Calculated properties

r2SCAN + T-matrix and Boltzmann transport run on ZnInGaO4 (IGZO) (R3m, rhombohedral), Be dopant on a Ga site, ordered model, q = +1, n_def = 1×10²⁰ cm⁻³, without phonon-carrier scattering (remark: this method missed its lab check on dopants that give free carriers; the real, disordered material conducts heat much less well) finished: mean rate of pure mass-difference scattering of phonons by defects at 0.5 THz = 0.0044 ns⁻¹, mean rate of pure mass-difference scattering of phonons by defects at 1 THz = 0.068 ns⁻¹, mean rate of pure mass-difference scattering of phonons by defects at 1.5 THz = 0.36 ns⁻¹, mean rate of pure mass-difference scattering of phonons by defects at 2 THz = 0.86 ns⁻¹, mean rate of pure mass-difference scattering of phonons by defects at 3 THz = 1.4 ns⁻¹, mean rate of pure mass-difference scattering of phonons by defects at 4 THz = 3.7 ns⁻¹